formula, space group, theory, result
V2GdO4(101) slab, Pnma, DFT (r2SCAN), work function 2.92 eV
Sr3Na2I8, C2/m, DFT (r2SCAN), net magnetic moment 0.00 μB per atom
Nb2ZrC3, P-3m1, r²SCAN with the coupling to phonons, Sommerfeld coefficient γ in r2SCAN 6.80 mJ/(mol K²)
Ba5V5O14, P-3m1, DFT (r2SCAN), density 5.57 g/cm³; energy above competing phases -4 meV/atom; cohesive energy 6.02 eV/atom